Task: estimate the DFT-r2SCAN result for an O atom (bonded to 3 In and 1 Ga; to 2 In and 1 Ga without the defect; 3.30 Å from the defect) at an O vacancy with one H 2.1 Å away (charge -1; as H on metal; the missing O was bonded to 2 In and 1 Ga; the metals nearest to the vacant site are Ga at 1.6 Å, In at 2.0 Å, In at 2.2 Å, In at 3.7 Å and Ga at 3.7 Å) in amorphous In-Ga oxide (In:Ga = 1:1) (remark: such values missed their lab check; a learned potential made the glass; it may ionize in a larger cell; metals trap two of the electrons, and in HSE06 such forms are almost never as stable as charge +1).
Answer: C_Q(¹⁷O) 4.05 MHz and electric field gradient asymmetry parameter 0.46

Q: What does BEEF-vdW on rev-vdW-DF2 geometries give for an ordered monolayer of the thiol C6H5F9S (R-SH → RS* + ½ H2, R = 1H,1H,2H,2H-perfluorohexyl) on pristine (111) facet of Au (2.29 molecules per nm², 1 per cell) (remark: not checked against measurements; without the herringbone reconstruction)?
A: The work function Φ of the uncoated substrate is 5.38 eV.

Q: What does harmonic transition-state theory on rev-vdW-DF2 give for the reaction AlH(CH3)2* → Al(CH3)2* + H* on Al-terminated γ-TiAl(110) precovered with 17.5 Al per nm² (1.37 nm² cell) (remark: this method missed its lab check on clean surfaces' barriers; an adsorbed state may be short-lived)?
A: The log10 k_f(200 °C) in s⁻¹ is 8.8, the log10 k_f(300 °C) in s⁻¹ is 9.7, the log10 k_f(400 °C) in s⁻¹ is 10.4 and the log10 of the reverse reaction rate per site in s⁻¹ at unit coverages and 300 °C is 11.6.

Q: What does optB88-vdW//rev-vdW-DF2 give for the reaction Ta((CH3)3CN)* → Ta* + (CH3)3CN* on Al-terminated Al3Ta(110) precovered with 17.2 Al per nm² (1.4 nm² cell) (remark: the same calculation in rev-vdW-DF2 missed its lab check on clean surfaces' barriers; the surface itself rearranges; an adsorbed state may be short-lived; the barrier may be far too high, as the path may not begin at the reactant's lowest pose; a lower path, on which other bonds change too, may exist; only an estimate, as no saddle converged)?
A: The E_a,rev (from separately adsorbed products) is 2.21 eV.

Q: What does r²SCAN+rVV10//rev-vdW-DF2 give for Si-terminated IrSi(011) (axes b < a < c) with 15.3 Si per nm² preadsorbed plus adsorbed atomic Ir (1.57 nm² cell) (remark: the same calculation in rev-vdW-DF2 missed its lab check on clean surfaces; the surface itself rearranges; an adsorbed state may be short-lived; the layer is metastable)?
A: The ΔE_f (reference: Ir(s)) is -1.19 eV and the change in adsorption energy relative to the clean surface (positive = weaker binding) is -2.52 eV.

Q: What does DFT-r2SCAN give for interstitial Ga in amorphous W50Si20N30 (relaxed from the largest voids, mean over sites) (remark: this method missed its lab check; a learned potential made the glass; the glass settled further at some sites; some hops don't start from their lowest state; single hops understate the barrier to diffusion)?
A: The lowest single-hop migration barrier is 1.66 eV and the solution energy at the transition state of the lowest-barrier hop (bulk Ga reference) is 2.40 eV.

Q: What does DFT-HSE06 give for an O vacancy with added F near the interface of amorphous Al2O3 on amorphous SiO2 (2.1 Å into the amorphous Al2O3 from interface 1) (remark: one site in one model; an unsure charge correction; a lower structure may be missing; not checked against measurements)?
A: The E_B, positive when bound, relative to interstitial F 5.1 Å deep in amorphous Al2O3, E_F = E_VBM of amorphous Al2O3 is 1.34 eV and the E_b(F) referenced to F interstitial 5.1 Å inside a-Al2O3, bound > 0, E_F = midgap of a-Al2O3 is 1.34 eV.

Q: What does RPBE//rev-vdW-DF2 give for OCCH2CC(O)O(ads) → CH2CC(O)O(ads) + CO(ads) on Ir(100)?
A: The E_TS − E_IS, with the adsorbed reactant as initial state is 0.72 eV.